{"formula": "intermetallic TiMo", "sg": "Fd-3m, no. 227", "xc": "DFT (PBEsol)", "logarithmically averaged phonon energy ħω_log [meV]": 18.8, "defect-free London length λL [nm]": 40, "intrinsic coherence length ξ0 [nm]": 21, "spread of SC gap Δ(k) over the FS [%]": 30, "product λ⟨ω²⟩ of EPC constant and mean square phonon frequency [meV²]": 441}
{"formula": "α-germanium selenide", "xc": "r2SCAN meta-GGA", "mh* along the heaviest direction [mₑ]": 0.88, "vertical energy spacing from the valence band edge to the next band below [eV]": 0.50, "minimum energy separation to the next conduction band for states near the CBM [eV]": 1.40, "minimum energy spacing between the highest and second-highest valence bands near the band edge [eV]": 0.18, "average in-plane electron effective mass (r2SCAN) [mₑ]": 1.54}
{"formula": "KInO2 (potassium indium oxide)", "sg": "Fd-3m, no. 227", "xc": "HSE06 hybrid DFT", "calculated smallest direct band-gap energy Eg,dir [eV]": 3.53}
{"formula": "Ta3O7F", "sg": "Cmmm, no. 65", "xc": "r²SCAN+rVV10", "remark": "without LO-TO splitting", "top zone-centre optical mode [cm-1]": 905}
{"formula": "BiI2Cl", "sg": "C2/m, no. 12", "xc": "r²SCAN+rVV10", "atomic volume [A^3/atom]": 39.4}
{"formula": "CsBCl4", "sg": "I4_1/amd, no. 141", "xc": "r²SCAN+rVV10", "magnetic moment per atom [μB per atom]": 0.00}
{"formula": "ordered PbZr0.25Ti0.75O3", "sg": "I4mm, no. 107", "xc": "HSE06 hybrid DFT", "calculated band gap Eg [eV]": 3.45}
{"formula": "Nb6SnTe (niobium tin telluride)", "sg": "Pm-3, no. 200", "xc": "r2SCAN meta-GGA", "magnetic moment per atom [μB per atom]": 0.00}
{"formula": "ordered Na0.5Li1.5S", "sg": "P2_1/m, no. 11", "xc": "r²SCAN+rVV10", "atomic volume [A^3/atom]": 15.6}
{"formula": "KBrCl4", "sg": "I4/mcm", "xc": "r²SCAN+rVV10 with independent particles and HSE06's gap, at long wavelengths", "independent-particle birefringence Δn in the long-wavelength limit": 0.356, "index of refraction n(λ → ∞) at the independent-particle level": 2.14}
{"formula": "ordered SrMg1.2Hg0.8P2", "sg": "C2/m, no. 12", "xc": "r2SCAN meta-GGA", "atomic volume [A^3/atom]": 23.6}
{"formula": "Dy2MgO2Cl4", "sg": "P-3m1, no. 164", "xc": "rev-vdW-DF2", "remark": "4f moments left out", "magnetic moment per atom [μB per atom]": 0.00}